Calculated properties

| Formula | Symmetry | Theory | Magnetization M [μB/atom] |
|---|---|---|---|
| K$_6$Lu$_5$VO$_{12}$ | R3m | r2SCAN+U | 0.0 |